First-principles data

| Formula | Space group | Case | Theory | Result |
|---|---|---|---|---|
| Pd9Ni2Au | P4/mmm | - | DFT-PBEsol | D(E) averaged from about 0.4 eV below to about 0.4 eV above E_F 1.488 states/eV per atom; degree of spin polarisation around E_F -33.46 %; max. atomic spin moment m_s 0.860 μB |
| MgBeSe2 | Cm | (010) slab, 9.6 Å thick | DFT-PBEsol | computed smallest direct gap 2.738 eV |